DFT results

crystal; space group; case; theory; remark; result
(10-10) Hf2NiAsP surface; P63/mmc; 6.5 Å film; r2SCAN+rVV10; -; density of states within about 0.2 eV of the Fermi energy 0.295 states/eV per atom
(001) MgRhIn2 surface; Cmcm; 16.8 Å film; LDA; -; density of states within about 0.2 eV of the Fermi energy 0.502 states/eV per atom
PdAuIn2; P4/mmm; -; PBEsol; -; "density of states within about 0.2 eV of the Fermi energy 0.261 states/eV per atom; average band velocity magnitude at EF 9.804 10⁵ m/s; polycrystalline shear modulus in the Voigt-Reuss-Hill approximation 15.90 GPa; E_Hill 45.59 GPa; elastic constant C11 128.5 GPa; elastic constant C12 105.4 GPa"
(100) Ta3Mo5 surface; I4/mmm; 6.7 Å film; r2SCAN; -; density of states within about 0.2 eV of the Fermi energy 1.038 states/eV per atom
(100) Pd8Au surface; I4/mmm; 16.5 Å film; SG4; -; density of states within about 0.2 eV of the Fermi energy 2.098 states/eV per atom
Sc2Co2Zn; -; (100) film, about 10 Å thick (on the ordered crystal's own axes), with Mn for the outermost Co; PBEsol; -; "density of states within about 0.2 eV of the Fermi energy 0.997 states/eV per atom; spin polarization around the Fermi energy -29.68 %; maximum local spin moment 2.870 μB"
UCu2As2; P-3m1; -; HSE12s; -; "density of states within about 0.2 eV of the Fermi energy 0.056 states/eV per atom; spin polarization around the Fermi energy 94.69 %; maximum local spin moment 1.896 μB"
(110) Ti3NSe surface; Cmcm; 6.1 Å film; r2SCAN; -; density of states within about 0.2 eV of the Fermi energy 0.561 states/eV per atom
MgZr2In; I4/mmm; (100) surface, 10.9 Å film; r2SCAN+SOC; -; density of states within about 0.2 eV of the Fermi energy 1.087 states/eV per atom
(100) Ca2PtAu surface; P21/m; 10.8 Å film; SCAN+rVV10; doubtful; density of states within about 0.2 eV of the Fermi energy 0.357 states/eV per atom
(100) Sr2IrO3 surface; Immm; 3.6 Å film; BEEF-vdW; -; density of states within about 0.2 eV of the Fermi energy 0.480 states/eV per atom
Rh4CoNi4; I4/mmm; -; TM; -; "density of states within about 0.2 eV of the Fermi energy 1.181 states/eV per atom; spin polarization around the Fermi energy -3.59 %; maximum local spin moment 1.901 μB"